Computed values

Crystal	Symmetry	System	Method	Result	experiment
WVSe2Te2	P-6m2	treated as non-magnetic	rev-vdW-DF2	V/N 22.3 Å^3/atom	-
ordered InP0.25As0.75	I-42m	-	PET-OMat-S (machine-learned potential)	bulk modulus K 50 GPa	-
TaOSe	Pmn21	-	DFT (PBEsol)	heat of formation -1.43 eV per atom	-
β-SnS	Cmcm	under biaxial strain of -1% in the (100) plane	DFT (PBEsol)	unit-cell parameter a 4.063 Å; b-axis lattice constant 11.17 Å; length of lattice vector c 3.995 Å; crystal density 5.525 g cm⁻³; avg. NN distance rNN 2.586 Å; d_min(Sn–first shell) 2.586 Å	unstrained SnS (herzenbergite, GeS type, Pnma): density 5.197 g/cm³ (298 K, X-ray diffraction)
Li2PdCd intermetallic	Fm-3m	-	DFT (r2SCAN)	lowest zone-centre optic mode frequency (negative when imaginary) 88.89 cm⁻¹	-
α-LiSiNO	-	-	vdW-DF-C09	V/N 9.9 Å^3/atom	-
ZrTi2N3	P-3m1	-	DFT (PBE)	crystal density 6.064 g cm⁻³; avg. NN distance rNN 2.170 Å; unit-cell parameter a 3.094 Å; length of lattice vector c 7.566 Å	-
Mg3CuO4	Pm-3m	-	DFT (PBEsol)	V/N 9.2 Å^3/atom	-
ordered Ge0.5Si2.5N4	Pm	under biaxial strain of -1.5% in the (001) plane	PET-OMat-S (machine-learned potential)	V/N 10.7 Å^3/atom	-
BaSrTi2O6	Fm-3m	+3% uniaxial strain along [111]	DFT (PBEsol)	electron band mass 0.56 m₀	-
tantalum arsenide Ta3As5	Pmmm	-	DFT (r2SCAN)	unit-cell parameter a 3.266 Å; b-axis lattice constant 4.468 Å; length of lattice vector c 9.348 Å; crystal density 11.17 g cm⁻³; avg. NN distance rNN 2.723 Å; d_min(Ta–first shell) 2.642 Å	-
H4CaMgO4	C2/m	-	SevenNet-l3i5+D3(BJ) (machine-learned potential)	lowest zone-centre optic mode frequency (negative when imaginary) -335.8 cm⁻¹	-
Mo3CrCN3	Pm	-	SCAN	density of states N(E) averaged over approximately EF ± 0.2 eV 0.527 states/eV per atom	-
ScSbSeTe2	-	ultrathin sheet	DFT (PBEsol)	lowest zone-centre optic mode frequency (negative when imaginary) 47.85 cm⁻¹	-
strontium calcium ruthenium oxide SrCaRuO4	I4mm	-	MACE-MPA-0 (machine-learned potential)	heat of formation -2.21 eV per atom	-
RuAg	P-6m2	-	DFT (PBE)	heat of formation 0.58 eV per atom	-